{"compound": "Re3Ir", "space_group": "I4/mmm", "system": "(001) biaxial strain, ε = +1%", "method": "r²SCAN", "calculated band gap [eV]": 0.0}
{"compound": "MgCdGa4O8", "space_group": "F-43m", "method": "AM05", "effective mass of electrons [m_e]": 0.24}
{"compound": "Ta2NbCN2", "space_group": "Pm", "system": "-1.5% biaxial strain in the (100) plane", "method": "RPBE", "near-Fermi-level density of states (DOS, window half-width ≈ 0.2 eV) [states/eV per atom]": 0.222}
{"compound": "NaAg3Cl4", "space_group": "P-43m", "method": "PBE", "static k value": 6}
{"compound": "Co2AuGe2", "space_group": "Pmma", "method": "PBE", "largest on-site spin moment [μ_B]": 0.090}
{"compound": "CoCu2", "space_group": "I4/mmm", "method": "PBEsol", "near-Fermi-level density of states (DOS, window half-width ≈ 0.2 eV) [states/eV per atom]": 0.824, "average band velocity magnitude at EF [10⁵ m/s]": 3.544, "spin polarization near EF [%]": -61.65, "largest on-site spin moment [μ_B]": 1.575}
{"compound": "MgZnO2", "space_group": "P3m1", "method": "LDA", "atomic volume [Å³/atom]": 12}
{"compound": "MgPbSe2", "space_group": "R-3m", "method": "LDA", "atomic volume [Å³/atom]": 24}
{"compound": "Sb2S3", "space_group": "R-3m", "system": "(0001) biaxial strain, ε = -1%", "measured": "unstrained Sb2S3 (Pnma): band gap 1.7 eV (0 K)", "method": "LDA", "calculated band gap [eV]": 0.2}
{"compound": "GeSi2O6", "space_group": "C2", "system": "uniaxial strain ε = +1.2% along [001]", "method": "LDA", "elastic strain energy [meV per atom]": 0.607, "uniaxial stress σ (positive in tension) [GPa]": 1.295}
{"compound": "Pd2Ni2GeSi", "space_group": "P-6m2", "method": "LDA", "remark": "doubtful: it includes the strain energy of another functional's geometry", "formation energy [eV per atom]": -0.4}
{"compound": "WVO4", "space_group": "Cmmm", "method": "PBE", "total magnetic moment per atom [μB/atom]": 0.0}